DFT results

trimethyl(pyrrolidino)silane adsorbed on bare W(110), coverage 0.88 per nm², intact; rev-vdW-DF2; shortest interfacial N-W bond, adsorbate N to substrate W: 2.52 Å